DFT results

When C₆H₅O₂N [P-1, No. 2] is calculated with r2SCAN+rVV10, the electrons per atom (filled shells, C 2p) is 2.7, the band centre from the valence band top (filled shells, C 2p) is -4.61 eV, the electrons per atom (filled shells, H 1s) is 0.7, the band centre from the valence band top (filled shells, H 1s) is -5.58 eV, the electrons per atom (filled shells, O 2p) is 4.7 and the band centre from the valence band top (filled shells, O 2p) is -3.00 eV.

We ran HSE06 on LaEuAl₃O₇ [P2₁, No. 4] and found that its calculated least direct gap is 2.11 eV.

When KAlTe₂ [I4/mcm, No. 140] is calculated with r2SCAN+rVV10, the mean Bader charge (K) is 0.80 e, the mean Bader charge (Al) is 1.99 e and the mean Bader charge (Te) is -1.39 e.

We ran r²SCAN on Zr₅N₆ [C2/m, No. 12] and found that its elastic constant (C11) is 411 GPa, its elastic constant (C12) is 124 GPa, its elastic constant (C13) is 120 GPa, its elastic constant (C22) is 421 GPa, its elastic constant (C23) is 123 GPa and its elastic constant (C33) is 407 GPa.

We ran r²SCAN on Ir₂PdSn₄ [R-3m, No. 166] and found that its wavelength (dip in reflectance) is 490 nm and its reflectance (dip in reflectance) is 47 %.

We ran r²SCAN on ScMg₅ [Cmmm, No. 65] and found that its formation energy is 0.0 eV/atom.

We ran r²SCAN on ScPtAl₂ [Cmcm, No. 63] and found that its states at the Fermi level per eV per atom of its element (Sc 3d) is 0.68, its states at the Fermi level per eV per atom of its element (Pt 5d) is 0.13 and its states at the Fermi level per eV per atom of its element (Al 3p) is 0.25.

We ran r²SCAN on Y₅Rh₂Ir [Pbam, No. 55] and found that its colour CIELAB (L*) is 75, its colour CIELAB (a*) is 0.00, its colour CIELAB (b*) is -3 and its colour CIELAB (C*) is 3.

We ran r²SCAN on Sc₂Pd₄GaSi [Amm2, No. 38] and found that its bulk modulus is 143 GPa.

When Ta2PtSe6 [C2/m] is calculated with r2SCAN+rVV10, the mean Bader charge (Pt) is -0.06 e, the mean Bader charge (Ta) is 1.82 e and the mean Bader charge (Se) is -0.60 e.

We ran HSE06 on cubic double perovskite Sr2MgTeO6 [Fm-3m] and found that its calculated band gap is 4.5 eV.

We ran r²SCAN on Pd₄Si [Fdd2, No. 43] and found that its colour CIELAB (L*) is 79, its colour CIELAB (a*) is 0.00, its colour CIELAB (b*) is 4 and its colour CIELAB (C*) is 4.

When FrICl₂ [R-3m, No. 166] is calculated with r2SCAN+rVV10, the electrons per atom (filled shells, I 5p) is 4.8, the band centre from the valence band top (filled shells, I 5p) is -1.76 eV, the electrons per atom (filled shells, Cl 3p) is 5.5 and the band centre from the valence band top (filled shells, Cl 3p) is -2.13 eV.

We ran r²SCAN on CrCu₅Ga₂ [P4/mmm, No. 123] and found that its mean Bader basin volume (Cr) is 11.4 Å³, its mean Bader basin volume (Cu) is 12.5 Å³ and its mean Bader basin volume (Ga) is 13.7 Å³.

We ran r2SCAN+U on RbSrPu₂I₈ [P2/m, No. 10] and found that its site moments (Pu) is 5.33 μB.

When Ba2Cd2O2TeSe [P3m1] is calculated with r2SCAN+rVV10 shifted to the HSE06 gap, the refractive index at long wavelengths is 2.29, the electronic permittivity is 5.23, the refractive index at 589 nm is 2.44, the birefringence at long wavelengths is 0.150, the birefringence at 589 nm is 0.201 and the onset of direct absorption at 1 per μm is 2.75 eV.

When CuMn₅(PO₄)₄ [P2₁, No. 4] is calculated with r2SCAN+U, the field gradient Vzz (Cu) is -14.5 ×10²¹ V/m², the field gradient's asymmetry (Cu) is 0.63, the quadrupole coupling size (Cu) is 77.1 MHz and the highest NQR line (Cu) is 41.1 MHz.

When C30H18O6 [P-1] is calculated with r2SCAN+rVV10, the volume is 10 Å³/atom.

When Y3ScC2 [C2/m] is calculated with r2SCAN+rVV10, the magnetisation is 0.052 T and the spin polarisation at Fermi level is -4 %.

When YNb₆Cl₁₈ [R-3, No. 148] is calculated with r2SCAN+rVV10, the mean Bader charge (Y) is 2.19 e, the mean Bader charge (Nb) is 1.46 e and the mean Bader charge (Cl) is -0.61 e.

We ran r2SCAN+U+rVV10 on FeF₄ (iron tetrafluoride) [P2₁/c, No. 14] and found that its electrons per atom (filled shells, Fe 3d) is 5.5, its band centre from the valence band top (filled shells, Fe 3d) is -5.03 eV, its electrons per atom (filled shells, F 2p) is 5.5 and its band centre from the valence band top (filled shells, F 2p) is -2.01 eV.

We ran r2SCAN with spin–orbit coupling on C₄H₁₈B₂P₂ [P2₁/c, No. 14] and found that its valence spin splitting is 0.00 meV, its valence spin splitting coefficient α is 0.00 eV Å, its conduction spin splitting is 0.00 meV and its conduction spin splitting coefficient α is 0.00 eV Å.

We ran r2SCAN+rVV10 on Ba₂Sr₂As₂O [I4/mmm, No. 139] and found that its elastic constant (C11) is 104 GPa, its elastic constant (C12) is 25.2 GPa, its elastic constant (C13) is 23.1 GPa, its elastic constant (C33) is 90.4 GPa, its elastic constant (C44) is 23.4 GPa and its elastic constant (C66) is 38.5 GPa.

We ran r²SCAN on Mg₈Cu₂Zn [Immm, No. 71] and found that its mean Bader charge (Mg) is 1.37 e, its mean Bader charge (Cu) is -3.84 e and its mean Bader charge (Zn) is -3.31 e.